Simulation summary

| Compound | System | Functional | Remark | E_seg (referenced to the film center, negative if favorable) [eV per Al] |
|---|---|---|---|---|
| m-HfO2 (001) slab in vacuum (P21/c, 6 cation layers) | 2 Al_Hf and 1 V_O in a bare 2×1 cell of 53 Å², dopants in the first subsurface cation layer | one-shot HSE06 on r²SCAN+rVV10 orbitals and geometries | the same calculation in r2SCAN+rVV10 missed its lab check | -0.572 |